Computed values

Q: What does r²SCAN give for tetragonal strontium hafnate?
A: The r2SCAN electronic dielectric constant is 4.09.